DFT results

With r2SCAN molecular dynamics, we obtain for a lattice N atom given an initial recoil energy in BN (boron nitride) (hexagonal BN structure, bonded to 3 B, 192-atom cell at 0 K, at r2SCAN+rVV10's lattice, kicked about 3° off [0001], 88° from pointing at a bonded neighbour, on a line that passes 0.2 Å from the B atom 3.2 Å ahead, one trajectory after a recoil of 32.6 eV) a time to peak potential energy of 13.1 fs, a recoil atom displacement at peak potential energy of 2.27 Å, a minimum B–B pair separation r_min attained in the simulation box of 1.97 Å, a B–N distance of closest approach in the simulation cell of 1.01 Å and a minimum N–N pair separation r_min attained in the simulation box of 1.52 Å.
Calculations on a recoiling F atom in AlF3 (α-AlF3 structure, bonded to 2 Al, 176-atom cell at 0 K, kicked about 3° off [0001], 54° from pointing at a bonded neighbour, on a line that passes 0.8 Å from the F atom 4.1 Å ahead, one trajectory after a recoil of 15.7 eV) with r2SCAN molecular dynamics yield a time to peak potential energy of 49.9 fs, a recoil atom displacement at peak potential energy of 2.91 Å, a minimum Al–Al pair separation r_min attained in the simulation box of 3.09 Å, an Al–F distance of closest approach in the simulation cell of 1.49 Å and a minimum F–F pair separation r_min attained in the simulation box of 1.75 Å.
With r2SCAN molecular dynamics, we obtain for a lattice Sb atom given an initial recoil energy in Sb2Te3 (antimony telluride) (tetradymite structure, primary knock-on with 6 Te bonds, 140 atoms at 0 K, r2SCAN+rVV10 cell, initial momentum along [-0.07 1 -0.93 -0.04], 44° from the nearest bonded neighbour, 2.0 Å impact parameter on the Sb atom 3.8 Å ahead, recoil energy 9.95 eV, single run) a time to peak potential energy of 225.8 fs, a recoil atom displacement at peak potential energy of 3.29 Å, a minimum Sb–Sb pair separation r_min attained in the simulation box of 2.75 Å, a Sb–Te distance of closest approach in the simulation cell of 2.33 Å and a minimum Te–Te pair separation r_min attained in the simulation box of 2.51 Å.
With r2SCAN molecular dynamics, we obtain for a lattice Si atom given an initial recoil energy in SiC (silicon carbide) (space group P63mc, no. 186) (4H polytype, PKA on one of the inequivalent sites with 4 C nearest neighbors, 192-atom supercell at 0 K, recoil along [1 -0.61 -0.39 0.7], 33° from the direction to a bonded neighbor, impact parameter 0.7 Å with the Si atom 3.0 Å ahead, single trajectory at a PKA energy of 81 eV) a time to peak potential energy of 59.0 fs, a recoil atom displacement at peak potential energy of 2.97 Å, a minimum C–C pair separation r_min attained in the simulation box of 1.24 Å, a C–Si distance of closest approach in the simulation cell of 1.27 Å and a minimum Si–Si pair separation r_min attained in the simulation box of 1.39 Å.
Calculations on a recoiling Sb atom in GaSb (space group F-43m) (bonded to 4 Ga, 144-atom cell at 0 K, kicked about 3° off [111], 68° from pointing at a bonded neighbour, on a line that passes 2.3 Å from the Ga atom 4.5 Å ahead, one trajectory after a recoil of 11.9 eV) with r2SCAN molecular dynamics yield a time to peak potential energy of 220.9 fs, a recoil atom displacement at peak potential energy of 4.44 Å, a minimum Ga–Ga pair separation r_min attained in the simulation box of 2.25 Å, a Ga–Sb distance of closest approach in the simulation cell of 2.42 Å and a minimum Sb–Sb pair separation r_min attained in the simulation box of 2.72 Å.
Calculations on a lattice W atom given an initial recoil energy in WS2 (tungsten disulfide) (2H, atom with 6 S neighbours, 150-atom supercell, 0 K, lattice constants from r2SCAN+rVV10, PKA direction ≈3° from [10-10], 65° from the direction to a bonded neighbour, path passing 1.4 Å from the W atom 2.8 Å along it, one MD run with a 35.7 eV PKA) with r2SCAN molecular dynamics yield a time to peak potential energy of 165.3 fs, a recoil atom displacement at peak potential energy of 2.91 Å, a minimum S–S pair separation r_min attained in the simulation box of 1.98 Å, a S–W distance of closest approach in the simulation cell of 2.01 Å and a minimum W–W pair separation r_min attained in the simulation box of 1.97 Å.